Simulation summary

1. wurtzite Ga0.75Sc0.25N with La on 12.5% of the cation sites, stress-free, one quasi-random Ga30Sc12La6N48 cell: DFT (r2SCAN) (remark: not checked against measurements) open-circuit LA velocity along c, v_L^D 6.50 km s⁻¹
2. TiF₄* → TiF₃* + F* step on the Al-terminated γ-TiAl(110) slab: RPBE//rev-vdW-DF2 E_a from the adsorbed reactant 1.00 eV, transition-state level on the energy profile, with the gas-phase reactant as zero -0.49 eV
3. Pt(111) slab, initially bare, with H surface coverage of 5.0 atoms per square nanometre, reaction H(g) → H(surface), surface area of 0.80 nm² per cell: RPBE//r2SCAN+rVV10 (remark: r2SCAN+rVV10 missed its lab check; r2SCAN+rVV10's magnetism here may be an artefact) mean ΔE_rxn from zero up to this coverage -2.62 eV
4. isolated slab with 8 metal-atom layers built from bulk P42/nmc Hf₀.₅Zr₀.₅O₂ in the (112) orientation, indexing cell: 3.6 × 3.6 × 5.2 Å, cation order: alternating Hf/Zr planes, biaxial strain: -1.5%, adsorbates: none: r2SCAN+rVV10 (remark: not checked against measurements) in-plane σ_bulk parallel to the 4.99 Å cell edge at the same strain (σ > 0 in tension) -7.67 GPa, σ_yy of the identically strained bulk (in-plane y ⊥ 4.99 Å lattice vector, tensile > 0) -2.46 GPa, magnitude of the in-plane shear component of the bulk stress tensor at the same strain (x along the 4.99 Å cell vector) 0.04 GPa, surface stress f_xx (x along the 4.99 Å cell edge, tensile > 0) -1.87 N/m, surface stress component perpendicular to the 4.99 Å axis (positive in tension) 8.41 N/m, magnitude of the shear component of the surface stress along the 4.99 Å axis 0.25 N/m
5. CHNH₂* → NH₂* + CH* on Al-terminated RuAl(100): optB88-vdW//rev-vdW-DF2 (remark: not checked against measurements) reaction energy with each species adsorbed separately -0.82 eV
6. clean AlN(101̄0) surface, surface Al atom (bonded to 3 N, and to S of the adsorbate; 0.1 Å below the adsorbate-free surface's top heavy atom) beside intact adsorbed EtSH, coverage 1.08 × 10¹⁴ cm⁻²: r2SCAN on r2SCAN+rVV10 geometries (remark: at best metastable, as a reacted form is lower) ground-state Bader charge of Al 2.37 e, q_Bader(Al) with the core hole (hole charge included) 2.57 e
7. low-density amorphous structure of InGaZnO₄ at 4.75 grams per cubic centimetre, Zn atom (bonded to 4 O; 3.91 Å from the defect) at an O vacancy (charge 0; the missing O was bonded to 1 In and 2 Ga; nearest metals Ga at 1.5 Å, In at 1.9 Å, Ga at 2.7 Å, Zn at 3.2 Å and Zn at 3.3 Å): LAK on r2SCAN geometries (remark: such values missed their lab check; a learned potential made the glass) C_Q(⁶⁷Zn) 22.4 MHz
8. amorphous SiO₂ with 4.1 OH per 100 Å² of surface, reaction [C2H2N3]* + HfCp(NMe2)3 → NMe2* + [C2H2N3]Hf(C5H5)(NMe2)2 (HfCp(NMe2)3 = (cyclopentadienyl)tris(dimethylamido)hafnium) at a full inhibitor layer of 1,2,4-triazole (bound by triazole + OH* → C2H2N3* + H2O; 3.4 per nm²), 1.45 nm² surface unit cell, gas-phase pressure of 10 Pa: transition-state theory on ωB97M-V//r2SCAN+rVV10 (remark: not checked against measurements; a higher saddle may lie on the way; an unconfirmed saddle; one patch of a glass that a learned potential made; the by-product is still bonded; the slab has a lower form; with estimated vibrations) log10 of the reverse rate constant in s⁻¹ at 250 °C 7.1
9. a-Ga-Zn-O (cation ratio Ga:Zn = 5:1), Ga atom (bonded to 5 O; 2.80 Å from the defect) at interstitial H (charge -1; as a hydroxyl; nearest metals Ga at 2.4 Å, Ga at 2.6 Å, Ga at 2.6 Å, Ga at 2.8 Å and Zn at 2.8 Å): DFT (r2SCAN) (remark: not checked against measurements; a learned potential made the glass; it may ionize in a larger cell; metals trap two of the electrons, and in HSE06 such forms are almost never as stable as charge +1; includes a lasting rearrangement of the glass; without the cell's charged background, about 0.2 eV higher per unit of positive charge; with the core hole its sign may differ) initial-state chemical shift of the Ga 1s binding energy from its mean in the defect-free film -0.31 eV, initial-state contribution to the Ga 1s binding energy shift, referenced to the same atom with no defect present -0.38 eV
10. PtAl2 (space group Fm-3m), Cl trapped at a vacancy of Al, Cl next to 4 Pt and 6 Al: DFT (r2SCAN) q_Bader(Cl) -0.53 e, volume of the Cl atom's Bader basin 19.3 Å³
11. the aqueous cleavage of the Si-O bond of Si(OSiH3)3-OH (a cluster model of SiO2) by HF, 3 further explicit waters, etchant at 1 mol/L, associative path: ωB97M-V/SMD//B3LYP-D4 (remark: this method missed its lab check) free energy of the product complex with respect to the isolated reactants at 25 °C 12.0 kJ/mol
12. gaseous BeF, name: beryllium monofluoride: binary-encounter-Bethe (BEB) theory on Hartree-Fock orbitals with an ωB97M-V threshold (remark: not checked against measurements) 10 eV total electron ionisation (EI) cross-section 0.135 Å², 12 eV total electron ionisation (EI) cross-section 0.392 Å², 15 eV total electron ionisation (EI) cross-section 0.704 Å², 20 eV total electron ionisation (EI) cross-section 1.18 Å², 30 eV total electron ionisation (EI) cross-section 2.00 Å², 50 eV total electron ionisation (EI) cross-section 2.64 Å²
13. gas-phase reaction As(NHMe)3 → AsH(NHMe)2 + HN=CH2: ωB97M-V//PBE0-D3(BJ) (remark: not checked against measurements) molar enthalpy of reaction, Δ_rH_m, at 298 K 113.2 kJ/mol, ΔG_r at 298 K and 1 bar 64 kJ/mol, ΔG_r at 500 K and 1 bar 29 kJ/mol, ΔG_r at 700 K and 1 bar -4 kJ/mol
14. IrCuB (space group Fdd2, No. 43), after r2SCAN structural relaxation, unit cell with c < a < b: r2SCAN + Boltzmann transport with a constant mean free path (remark: this method missed its lab check; the bands' parts of the mean Hall coefficient nearly cancel, so unequal scattering could change even its sign) ordinary Hall coefficient for B ∥ a and ω_cτ ≪ 1 at 295 K (R_H < 0 for electrons) 1.65 ×10⁻¹⁰ m³/C, 295 K ordinary Hall coeff. (low field, B along b, − for electrons, + for holes) -2.22 ×10⁻¹⁰ m³/C, ordinary weak-field Hall coefficient at 295 K with the field along the c axis (negative for electron-like carriers) 8.38 ×10⁻¹⁰ m³/C, ordinary Hall coefficient R_0 in the weak-field limit at 295 K, averaged over directions (negative for electron-like carriers) 2.60 ×10⁻¹⁰ m³/C
15. antiparallel bilayer of CdI2-type ZnCl2 on H-MoTe2 in AbA BaC stacking, anion positions in capital letters, lowest plane first, strained to remove the lattice mismatch: DFT (LDA) (remark: not checked against measurements) energy of the valence band top measured from the vacuum level above -4.999 eV, CBM energy referenced to the top-surface vacuum level -3.741 eV
16. SiCl* dissociation to Cl* and Si* on the Mo(111) surface: harmonic transition-state theory on rev-vdW-DF2 (remark: this method missed its lab check on barriers; no saddle was found on the path) log₁₀ of the forward rate constant k_f (s⁻¹) at 200 °C 13.0, log₁₀ of the forward rate constant k_f (s⁻¹) at 300 °C 13.1, log₁₀ of the forward rate constant k_f (s⁻¹) at 400 °C 13.1, common logarithm of the rate constant of the back reaction in s⁻¹ per site, at 300 °C and unit coverages 2.0